{"formula": "tetragonal Cd3Zn2Se5", "sg": "I-4m2", "xc": "GGA-PBEsol", "volume [Å³ per atom]": 25.8}
{"formula": "hexagonal HfNbCS", "sg": "P-6m2", "xc": "r2SCAN meta-GGA", "volume [Å³ per atom]": 14.2}
{"formula": "tetragonal MnN", "sg": "I4/mmm", "xc": "DFT-LDA", "volume [Å³ per atom]": 8.1}
{"formula": "orthorhombic TaMo3S8", "sg": "Imm2", "xc": "r2SCAN+rVV10", "volume [Å³ per atom]": 18.4}